compound, theory, result
Pd(100) homoepitaxy at 400 K and a deposition rate of 0.02 ML/s, VASP (PBE), terrace diffusion barrier Ed 0.737 eV; log10 island density (cm^-2) 12.49; fraction of the seed layer still exposed at 1 ML 31.3 %; fraction of atoms incorporated into the seed layer by exchange 0.0 %
Rh(100) homoepitaxy at 630 K and a deposition rate of 0.5 ML/s, VASP (PBE), terrace diffusion barrier Ed 0.800 eV; energy barrier for descending a step 1.03 eV; log10 island density (cm^-2) 12.24; fraction of the seed layer still exposed at 1 ML 28.0 %; fraction of atoms incorporated into the seed layer by exchange 0.0 %
Cu/Rh(100) grown at 400 K with a flux of 0.03 ML s⁻¹, PBE, terrace diffusion barrier Ed 0.592 eV
"Au on Pd(100) at −2% strain, at 320 K and 0.3 ML/s", VASP (PBE), terrace diffusion barrier Ed 0.552 eV; energy barrier for descending a step 0.488 eV; log10 island density (cm^-2) 12.74; fraction of the seed layer still exposed at 1 ML 7.07 %; fraction of atoms incorporated into the seed layer by exchange 0.0 %
Pd/Rh(100) grown at 450 K with a flux of 0.125 ML s⁻¹, VASP (PBE), terrace diffusion barrier Ed 0.694 eV; log10 island density (cm^-2) 12.23; fraction of the seed layer still exposed at 1 ML 9.11 %; fraction of atoms incorporated into the seed layer by exchange 0.0 %
Ag(100) homoepitaxy at 210 K and a deposition rate of 0.001 ML/s, VASP (PBE), terrace diffusion barrier Ed 0.447 eV; energy barrier for descending a step 0.585 eV; log10 island density (cm^-2) 12.62; fraction of the seed layer still exposed at 1 ML 31.6 %; fraction of atoms incorporated into the seed layer by exchange 0.0 %
"Al on Al(100) at −2% strain, at 280 K and 0.5 ML/s", VASP (PBE), terrace diffusion barrier Ed 0.418 eV; energy barrier for descending a step 0.279 eV; log10 island density (cm^-2) 12.71; fraction of the seed layer still exposed at 1 ML 2.63 %; fraction of atoms incorporated into the seed layer by exchange 0.0 %